DFT results

the reaction Rh(MeCp)(chd)* + O* → Rh(cyclo[C(CH2)CHCHCHCH])(chd)* + OH* on Rh(111) precovered with 7.6 O per nm², 1.57 nm² cell, chd: 1,3-cyclohexadiene
functional: rev-vdW-DF2
remark: this method missed its lab check on clean surfaces' barriers; includes a transfer of charge that depends on the cell, and is probably overstated; the layer has a lower arrangement that the search missed; the layer rearranges into a higher form than its reference, and a lower one may exist; the search may have missed a lower arrangement of the layer
ΔE‡ from the separately adsorbed reactants: 1.09 eV

hydroxyl-terminated monoclinic HfO$_{2}$($\bar{1}$11) with 2.3 terminal and 2.3 bridged OH per nm², gain peak (mostly the O-H stretch of hydrogen-bonded OH bonded to two Hf; the higher in wavenumber of 2 such) in the infrared difference spectrum (after less before, reacting groups only, field normal to the surface, 20 cm-1 line width) of the step O-H* + MoF6 → O-MoF5* + HF, lateral cell size 1.3 nm²
functional: r2SCAN+rVV10
remark: not checked against measurements; other bonds also changed, which the equation doesn't show; the product may have lower forms
IR intensity gained per cell (single-line equivalent at equal height): 68 km/mol